Crystal, Space group, Theory, Remark, Mixing energy relative to Al₃B₅N₈ and Sc₃B₅N₈ in the Cm structure [meV/atom]
Al₂ScB₅N₈, Cm, PET-OMat-S (machine-learned potential), doubtful: the cell and its end members may not have kept one structure, 133.5